At the LDA level, full-Heusler AlFe₂Nb in Fm-3m (biaxially strained by +2% in the (110) plane) shows a volume of 12.5 Å³ per atom.
According to PET-OMAD-S (machine-learned potential), SrVNO2 in Ima2 has a lowest optical phonon at the zone centre (negative if imaginary) of 49.03 cm⁻¹.
According to PET-OMAD-S (machine-learned potential), Zr3Mo3C4 in C2 has a volume of 13.1 Å³ per atom.
According to DD-r²SCANH, Zn₄BeSe₂Te₃ in Cm has a calculated smallest direct gap of 2.489 eV.